First-principles data

Within PBEsol, Mg2GeO4 in R-3 is found to have a largest normal-mode wavenumber at the simulation cell's Brillouin-zone center of 798.6 1/cm.
WCrInScO8 in P3m1 was studied in SevenNet-l3i5 (machine-learned potential), where its largest normal-mode wavenumber at the simulation cell's Brillouin-zone center equals 971.6 1/cm.